Computed values

Formula  System  Theory  Remark  Hirshfeld magnetic moment of Na [Bohr magnetons]  Total magnetisation [Bohr magnetons]
single Na atom on suspended single-layer 1T-SnS₂ with one V_S in the top face  at the transition state for passing through  r2SCAN+rVV10  the spin state depends on the k-mesh  0.01  1